DFT results

layered LiCrO2 in R-3m / r2SCAN+U / shear modulus: 87 GPa / Young's modulus: 216 GPa
CrNdOS2 in C2/m / r2SCAN / shear modulus: 63 GPa / Young's modulus: 161 GPa
Ba2Mg4BiSb3 in P-3m1 / r2SCAN / shear modulus: 27 GPa / Young's modulus: 65 GPa
ordered WSe0.5S1.5 in P-6m2 / r2SCAN+D4 / shear modulus: 40 GPa / Young's modulus: 97 GPa
L12 Zn3Ti / r2SCAN / shear modulus: 47 GPa / Young's modulus: 124 GPa
Rb3P6N11 in P4bm / PBEsol / shear modulus: 95 GPa / Young's modulus: 234 GPa
Ga3In3As2P4 in I-42d / r2SCAN / shear modulus: 42 GPa / Young's modulus: 105 GPa
In2NbZr2Ca in P4/mmm / PBEsol / shear modulus: 32 GPa / Young's modulus: 84 GPa
Sc7B8O3 in P-3m1 / r2SCAN / shear modulus: 174 GPa / Young's modulus: 399 GPa
ordered K0.5Na0.5ZnAs in P-3m1 / r2SCAN+rVV10 / shear modulus: 28 GPa / Young's modulus: 69 GPa
Cu3GeO4 in R3m / r2SCAN / shear modulus: 36 GPa / Young's modulus: 95 GPa
Co2LiSi in Fm-3m / r2SCAN / shear modulus: 136 GPa / Young's modulus: 331 GPa
ScSbS3 in R3m / r2SCAN+rVV10 / shear modulus: 24 GPa / Young's modulus: 59 GPa
SnBiLiS4 in P4/nnc / r2SCAN+rVV10 / shear modulus: 12 GPa / Young's modulus: 32 GPa
Cs2CoSnO4 in I-4 / r2SCAN+U / shear modulus: 20 GPa / Young's modulus: 54 GPa
Nb5Ba2O9 in P4/mmm / r2SCAN / shear modulus: 116 GPa / Young's modulus: 290 GPa
ZrSiO in P4/nmm / PBEsol / shear modulus: 120 GPa / Young's modulus: 296 GPa
Ga2Fe6GeAsTe6 in P3m1 / r2SCAN / shear modulus: 13 GPa / Young's modulus: 34 GPa
HgAg2SiTeS3 in Cm / r2SCAN+rVV10 / shear modulus: 15 GPa / Young's modulus: 42 GPa
SnAc2O in P4/nmm / r2SCAN+rVV10 / shear modulus: 33 GPa / Young's modulus: 84 GPa
CaLiBr3Cl2 in Pnma / r2SCAN / shear modulus: 7 GPa / Young's modulus: 18 GPa
Co4HfSc in F-43m / r2SCAN / shear modulus: 51 GPa / Young's modulus: 138 GPa
Be2Pd in R-3m / PBEsol / shear modulus: 69 GPa / Young's modulus: 184 GPa
PdAsSe in Pbcn / r2SCAN+rVV10 / shear modulus: 26 GPa / Young's modulus: 69 GPa